DFT results

Formula & Symmetry & Theory & Bulk modulus [GPa] \\
\hline
Gd6IrAg2 & P-62m, no. 189 & r2SCAN & 56 \\
B2 IrAl & Pm-3m & PBE & 231 \\